Simulation summary

| Crystal | System | Method | Remark | Energy relative to 0.75 perovskite BaTiO3 + 0.25 perovskite CaTiO3 [meV per formula unit] |
|---|---|---|---|---|
| periodic (111) heterostructure of alternating BaTiO3 and CaTiO3 perovskite layers | alternating 3 and 1 cation planes, zero stress | DFT-PBEsol | not checked against measurements | 109.5 |